mitrofanovite Pt3Te4 [R-3m], lithium at the platinum position (next to 3 Pt and 3 Te), substituted fraction x = 1/12 | DFT-PBEsol | energy of substitution 0.64 eV
NbMo4 [I4/m], Ta substituting for Nb, 1 in 5 | MS0 (remark: doubtful: it includes the strain energy of another functional's geometry) | energy of substitution -0.15 eV
GaY4Mg3 [P4/mmm], indium at the magnesium position (next to 6 Mg and 8 Y), substituted fraction x = 1/12 | r²SCAN+D3(BJ) | energy of substitution -1.33 eV
CuCaBN [P4/nmm], sodium at the calcium position, substituted fraction x = 1/8 | hybrid DFT (HSE06) | energy of substitution 1.86 eV
MnNi3Zn2 [P4/mmm], In substituting for Zn, 1 in 8 | PET-OMat-S (machine-learned potential) | energy of substitution 0.50 eV
Hf3AlN [Cmcm], Ag substituting for Hf (14-fold site), 1 in 18 | r²SCAN+rVV10 | energy of substitution 2.93 eV
W5V5Ti2 [P3m1], tantalum at the vanadium position (next to 2 Ti, 3 V and 9 W), substituted fraction x = 1/15 | DFT (r2SCAN) | energy of substitution 0.08 eV
Si, bromine at a substitutional site, substituted fraction x = 1/54 | MACE-MPA-0 (machine-learned potential) | energy of substitution 2.16 eV
Y2Sc2CSb2 [I4/mmm], Ge substituting for Sb, 1 in 10 | hybrid DFT (HSE06) | energy of substitution 0.31 eV
beta-MoGe2 [I4/mmm], cadmium at the germanium position, substituted fraction x = 1/18 | DFT (r2SCAN) | energy of substitution 1.47 eV
AlIn5P3Sb3 [Cm], tellurium at the antimony position (next to 4 In), substituted fraction x = 1/9 | DFT (r2SCAN) (remark: doubtful) | energy of substitution -0.06 eV
Heusler AlCo2Nb [Fm-3m], zirconium at the niobium position, substituted fraction x = 1/8 | DFT-PBEsol | energy of substitution -0.45 eV
GaNiPt2 [P4/mmm], copper at the platinum position, substituted fraction x = 1/16 | DFT-PBEsol | energy of substitution 0.36 eV
CuNiSr2Sb2 [P-6m2], cobalt at the nickel position, substituted fraction x = 1/4 | DFT-PBEsol (remark: doubtful) | energy of substitution 0.87 eV
RuTi2 [I4/mmm], molybdenum at the titanium position, substituted fraction x = 1/18 | DFT (r2SCAN) | energy of substitution 0.28 eV
thortveitite-type Sc2Ge2O7, arsenic at the germanium position, substituted fraction x = 1/8 | DFT (LDA) (remark: doubtful: it includes the strain energy of another functional's geometry) | energy of substitution 2.63 eV
BaMg6Sn2 [P4/mmm], Li substituting for Mg (14-fold site), 1 in 24 | MS1 (remark: doubtful: it includes the strain energy of another functional's geometry) | energy of substitution -0.23 eV
TiHf5N6 [P-6m2], niobium at the hafnium position (site 3 of 3), substituted fraction x = 1/20 | DFT (r2SCAN) | energy of substitution 1.17 eV
Pd2In3 [P-3m1], Be substituting for Pd, 1 in 18 | r²SCAN+D3(BJ)-ATM (remark: doubtful) | energy of substitution 2.07 eV
chalcopyrite GaCuS2, tellurium at the sulfur position, substituted fraction x = 1/16 | MACE-MPA-0+D3(BJ) (machine-learned potential) | energy of substitution 1.47 eV
InGa5P4As2 [C222], Sn substituting for Ga (site 1 of 3), 1 in 10 | hybrid DFT (HSE06) (remark: doubtful: it includes the strain energy of another functional's geometry) | energy of substitution 1.97 eV
ZnCuNiSr [R3m], aluminum at the zinc position, substituted fraction x = 1/8 | DFT (r2SCAN) | energy of substitution -0.54 eV
chalcopyrite AgAlSe2 [I-42d], C substituting for Se, 1 in 16 | hybrid DFT (HSE06) | energy of substitution 5.26 eV
delta-Al3Ni2 [P-3m1], Cu substituting for Ni, 1 in 18 | DFT (r2SCAN) | energy of substitution 0.79 eV